SrRh6GeSb3 (P-6m2) | DFT (r2SCAN) | Sr 4d contribution to N(EF) in states per eV per Sr atom 0.21 | Rh 4d contribution to N(EF) in states per eV per Rh atom 0.55 | Ge 4s contribution to N(EF) in states per eV per Ge atom 0.031 | Ge 4p contribution to N(EF) in states per eV per Ge atom 0.15 | Sb 5s contribution to N(EF) in states per eV per Sb atom 0.031 | Sb 5p contribution to N(EF) in states per eV per Sb atom 0.27
Na2CeCoF8 (P2/m) | r2SCAN+U | formation energy from the elements -3.21 eV/atom
Y3Zn11 (Immm) | DFT (r2SCAN) | Y 4d contribution to N(EF) in states per eV per Y atom 1.06 | Zn 3d contribution to N(EF) in states per eV per Zn atom 0.010
Au2GaBi (Pmmn) | DFT (r2SCAN) | V/N 22.2 Å^3/atom
Ba2LuUO6 (Fm-3m) | r2SCAN+U | V/N 16.3 Å^3/atom
RbNa2AsS4 (I-42m) | r2SCAN+rVV10 | ab-plane effective electron mass 0.90 mₑ | electron effective mass along the c axis 0.66 mₑ
Ba3Pd4Si4 (Immm) | DFT (r2SCAN) | 400–700 nm absorption cross section per volume of a sphere in water in the small-particle limit 29 μm²/μm³ | 700–1350 nm absorption cross section per volume of a sphere in water in the small-particle limit 7.3 μm²/μm³
Li5Hg3 (Cmmm) | DFT (r2SCAN) | imaginary part of the interband dielectric function at 3 eV 1.8 | imaginary part of the interband dielectric function at 5 eV 1.5
AgBiCo2F8 (Cmmm) | r2SCAN+U | largest sphere-integrated spin magnetic moment 2.63 μB
CuH10C10P2O2I (C2) | r2SCAN+rVV10 | H–O nearest-neighbor distance 0.98 Å | H–C nearest-neighbor distance 1.08 Å | C–O nearest-neighbor distance 1.36 Å | C–P nearest-neighbor distance 1.72 Å | Cu–P nearest-neighbor distance 2.18 Å | Cu–I nearest-neighbor distance 2.65 Å
CaMg2Bi2 (P-3m1) | hybrid DFT (HSE06) | calculated band gap Eg 1.12 eV
KInS2 (C2/c) | r2SCAN+rVV10 shifted to the HSE06 gap | zero-frequency electronic refractive index 2.07 | high-frequency relative permittivity 4.30 | refractive index at 589 nm 2.16 | birefringence in the long-wavelength limit 0.016 | birefringence (λ = 589 nm) 0.023 | Vd 16
TaCu3Zn2 (P4/mmm) | DFT (r2SCAN) | hyperbolic bandwidth 0.00 eV | mean interband ε″ (800–2500 nm) 46
Zr2Ti3Co2 (C2/m) | DFT (r2SCAN) | electronic density of states at the Fermi level N(EF) 1.01 per eV per atom
MnAuAl (P63/mmc) | DFT (r2SCAN) | electronic density of states at the Fermi level N(EF) 0.27 per eV per atom
Pt2SnSb (Pmma) | DFT (r2SCAN) | imaginary part of the interband dielectric function at 3 eV 9.2 | imaginary part of the interband dielectric function at 5 eV 8.9
CaYPtZn (Amm2) | DFT (r2SCAN) | N(EF) including spin-orbit coupling 0.59 per eV per atom | atomization energy per atom with SOC 3.96 eV/atom
MnFe2AuN (P4/mmm) | DFT (r2SCAN) | optical reflectivity R at 450 nm 43 % | optical reflectivity R at 550 nm 48 % | optical reflectivity R at 633 nm 49 % | optical reflectivity R at 650 nm 49 %
BaRhIn3Sn (Pmma) | DFT (r2SCAN) | electronic density of states at the Fermi level N(EF) 0.31 per eV per atom
Dy3InC (Pm-3m) | DFT (r2SCAN) | average Dy Bader charge 1.47 e | average In Bader charge -2.18 e | average C Bader charge -2.23 e
La2Ir3PdAl4 (P-4m2) | DFT (r2SCAN) | 5d orbital population per La atom (occupied states) 2.0 | barycentre of the filled part of the La 5d band referenced to the Fermi energy -2.93 eV | 4f orbital population per La atom (occupied states) 0.2 | barycentre of the filled part of the La 4f band referenced to the Fermi energy -2.15 eV | 5d orbital population per Ir atom (occupied states) 8.2 | barycentre of the filled part of the Ir 5d band referenced to the Fermi energy -2.82 eV
NaIrIn5 (P4/mmm) | DFT (r2SCAN) | 400–700 nm absorption cross section per volume of a sphere in water in the small-particle limit 13 μm²/μm³ | 700–1350 nm absorption cross section per volume of a sphere in water in the small-particle limit 3.9 μm²/μm³
Ba2Pd4GeSb3 (P-4m2) | DFT (r2SCAN) | bare intraband plasma frequency ħω_p 4.12 eV | unscreened plasma energy (minimum over polarisation directions) 2.43 eV | lowest-energy plasmon 11.98 eV | −ε1/ε2 at 633 nm 0.74 | solar absorptance of an opaque sample 41 % | luminous transmittance of a 10 nm thick film 55 %
Rb2KDyF6 (P2_1/c) | DFT (r2SCAN) | average electron effective mass 0.54 mₑ
K2CuAuCl6 (I4/mmm) | hybrid DFT (HSE06) | calculated band gap Eg 0.51 eV
LaCuSe2 (P3m1) | r2SCAN+rVV10 | magnitude of CQ(Cu) 5.28 MHz | highest ν_NQR(Cu) 2.64 MHz
SrCu3Sn2 (C2/m) | DFT (r2SCAN) | lightness (L*) 74 | redness (a*) 0.00 | yellowness (b*) 0.00 | CIELAB chroma C* 0.00
BiHfSnO6 (P4_2nm) | hybrid DFT (HSE06) | calculated Eg (with SOC) 0.00 eV
V6CrMn (Amm2) | DFT (r2SCAN) | magnetization M 0.21 μ_B/atom
FeAlF6 (R-3) | r2SCAN+U | EFG Vzz (F) 11.2 ×10²¹ V/m² | quadrupole asymmetry parameter for fluorine 0.17
K2Mg5Pb3 (I4/mmm) | DFT (r2SCAN) | mean interband ε″ (800–2500 nm) 11
YHf2Cu6 (P6/mmm) | DFT (r2SCAN) | hyperbolic bandwidth 0.00 eV | mean interband ε″ (800–2500 nm) 48